Simulation summary

LAK on r2SCAN geometries run on amorphous InGaZnO4 of low density (5.53 g/cm³), Ga atom (bonded to 3 O and 1 H; to 4 O without the defect; 1.67 Å from the defect) at an O vacancy holding one H (charge +1; as H on metal; the missing O was bonded to 1 Ga and 2 Zn; nearest metals Ga at 1.7 Å, Zn at 2.0 Å, Ga at 3.0 Å, Zn at 3.1 Å and Ga at 3.7 Å) (remark: such values missed their lab check; a learned potential made the glass; the sign means little, as η is near 1) finished: ⁷¹Ga quadrupolar coupling constant C_Q = 14.5 MHz